Computed values

At the HSE06+D3(BJ) level, ScV3O4Cl4 (Fmm2) (remark: doubtful: it includes the strain energy of another functional's geometry) shows a formation energy of -2.52 eV/atom.
At the PBEsol level, Ti3InZn2 (P4/mmm) shows a formation energy of -0.21 eV/atom.